DFT results

Task: estimate the r2SCAN+U result for ZnCoF₄ (P2₁/c).
Answer: ⟨μ_spin(Co)⟩ including induced moments 3 μB

Q: What does r2SCAN+U give for Ba₃CoO₄ (C2/c)?
A: The ⟨μ_spin(Co)⟩ including induced moments is 3 μB.

Task: estimate the r2SCAN+U+rVV10 result for CdMn₃Br₈ (R3̄m).
Answer: ⟨μ_spin(Mn)⟩ including induced moments 5 μB

Task: estimate the r2SCAN+rVV10 result for C₄H₆CuO₆ (P2₁/c).
Answer: ⟨μ_spin(Cu)⟩ including induced moments 1 μB

Q: What does r2SCAN meta-GGA give for sternbergite (AgFe₂S₃)?
A: The ⟨μ_spin(Fe)⟩ including induced moments is 3.81 μB.

Task: estimate the r2SCAN meta-GGA result for FrRhF₆ (R3̄).
Answer: ⟨μ_spin(Rh)⟩ including induced moments 2 μB

Q: What does r2SCAN meta-GGA give for Ti5CrFe4 (P4/mmm)?
A: The ⟨μ_spin(Cr)⟩ including induced moments is 1.45 μB.

Q: What does r2SCAN meta-GGA give for manganese(II) borohydride (Mn(BH₄)₂) (P4̄n2)?
A: The ⟨μ_spin(Mn)⟩ including induced moments is 4.95 μB.

Task: estimate the r2SCAN meta-GGA result for CsLiMnTe₂ (I4̄m2).
Answer: ⟨μ_spin(Mn)⟩ including induced moments 4.86 μB

Task: estimate the r2SCAN meta-GGA result for LiY₂OsO₆ (P2₁/c).
Answer: ⟨μ_spin(Os)⟩ including induced moments 3 μB

Task: estimate the r2SCAN meta-GGA result for La₂MgTcO₆ (C2/m).
Answer: ⟨μ_spin(Tc)⟩ including induced moments 3 μB

Q: What does r2SCAN meta-GGA give for MnGeOTe (P21/m)?
A: The ⟨μ_spin(Mn)⟩ including induced moments is 4.72 μB.

Q: What does r2SCAN meta-GGA give for O3-type sodium thiochromite?
A: The ⟨μ_spin(Cr)⟩ including induced moments is 3 μB.

Q: What does r2SCAN+rVV10 give for GdScH₂Br₄ (P6̄m2)?
A: The ⟨μ_spin(Gd)⟩ including induced moments is 7 μB.

Task: estimate the r2SCAN+U result for Eu₂Pd₂In (C2/c).
Answer: ⟨μ_spin(Eu)⟩ including induced moments 7.14 μB

Q: What does r2SCAN+U+rVV10 give for Sr2CuCl6 (P21/c)?
A: The ⟨μ_spin(Cu)⟩ including induced moments is 1 μB.